First-principles data

According to DFT-r2SCAN, tetragonal CdAg2I4 (I-42m, no. 121) (-1.2% biaxial strain in the (100) plane) has an atomic volume of 38.2 Å³ per atom.
According to SCAN+rVV10, Al4PAsSb2 (P-4m2, no. 115) has a calculated Eg (direct) of 0.898 eV.
At the DFT-PBEsol level, CaMg2S3 (P-3m1) shows a n_avg (long-wavelength limit, mean over directions) of 2.339 and an optical birefringence (extraordinary minus ordinary) of 0.009.
According to PET-OMat-S (machine-learned potential), BaZnO2 (Cmcm) (at 8 GPa) has a lowest q = 0 optical phonon frequency ν_opt (minus sign if imaginary) of 89.31 cm⁻¹.
According to r2SCAN+D3(BJ)-ATM, MgNa2SiS4 (I-42m, no. 121) has a ΔHf of -1.35 eV per atom.
According to DFT-r2SCAN, MoPt2-type Pt2V (+2% biaxial strain in the (001) plane, other dimensions held) has a mean NN distance of 2.714 angstrom, a minimum distance from Pt to its nearest neighbors of 2.702 angstrom and a longest Pt–X distance (X = first-shell neighbor) of 2.834 angstrom.
According to DFT-r2SCAN, Zn5HgS6 (C222, no. 21) has an electron effective mass of 0.18 m0.
At the DFT-PBEsol level, Zn2Co (P-3m1, no. 164) shows a lowest q = 0 optical phonon frequency ν_opt (minus sign if imaginary) of 94.33 cm⁻¹.
According to DFT-PBEsol, BeO (I4/m, no. 87) (+4.5% biaxial strain in the (001) plane) has a lowest q = 0 optical phonon frequency ν_opt (minus sign if imaginary) of 254.7 cm⁻¹, a lattice thermal conductivity at 300 K, averaged over x, y and z of 51.52 W/m-K, a phonon thermal conductivity perpendicular to the c-axis at 300 K of 40.82 W/m-K, a c-axis lattice thermal conductivity at 300 K of 72.93 W/m-K and an orientation-averaged phonon thermal conductivity at 300 K for isotopically pure material of 51.61 W/m-K. Experimentally, unstrained BeO (P63mc) has a thermal conductivity of 2.1 W/(cm K) (ceramic, 98% BeO) and a thermal conductivity of 240 W/(m K) (substrate ceramic). Experimentally, unstrained BeO (bromellite, P63mc) has a thermal conductivity of 370 W/(m K) (in the basal plane).
At the DFT-r2SCAN level, zinc-blende AlAs (F-43m) shows a calculated energy gap of 1.80 eV. Measurements on AlAs (F-43m) find a band gap of 2.15 eV (zincblende, 300 K, indirect).
At the DFT-HSE06 level, La2Cu2GeGa (P-6m2, no. 187) (remark: doubtful: it includes the strain energy of another functional's geometry) shows a ΔHf of -0.61 eV per atom.
According to MACE-MPA-0 (machine-learned potential), RbGaGeBr2Cl4 (C2) (remark: doubtful: the cell and its end members may not have kept one structure) has an alloy formation enthalpy from the P312 parent compounds RbGaGeBr6 and RbGaGeCl6 of 0.098 meV atom⁻¹.